Computed values

Compound & Space group & System & Theory & Remark & Surface energy [J/m2] \\
\hline
B2 TiRu & Pm$\bar{3}$m, cubic & (110) surface plane, film 10.9 angstroms in thickness & SevenNet-0 (machine-learned potential) & - & 1.66 \\
AlInAsSb & P222$_1$, orthorhombic & (110) surface plane, film 8.8 angstroms in thickness & PET-OMat-S (machine-learned potential) & - & 0.43 \\
Zn$_2$SSe & P3m1, trigonal & (11$\bar{2}$0) surface plane, film 7.9 angstroms in thickness & GGA-PBE & - & 0.28 \\
B2 RuZr & Pm$\bar{3}$m, cubic & (110) surface plane, film 13.7 angstroms in thickness & DFT-LDA & doubtful: it includes the strain energy of another functional's geometry & 2.43 \\
Zr$_2$Hf$_2$N$_3$ & R3m, rhombohedral & (11$\bar{2}$0) surface plane, film 4.8 angstroms in thickness & GGA-PBE & - & 2.24 \\
NiCo$_2$Fe & I$\bar{4}$m2, tetragonal & (100) surface plane, film 5.2 angstroms in thickness & GGA-PBEsol & - & 2.86 \\
Pt3Cu & Pmmm & (110) surface, 6.8 Å film & WC & doubtful: it includes the strain energy of another functional's geometry & 2.04 \\
Al$_2$NiCo & P4/mmm, tetragonal & (110) surface plane, film 8.0 angstroms in thickness & GGA-PBEsol & - & 2.05 \\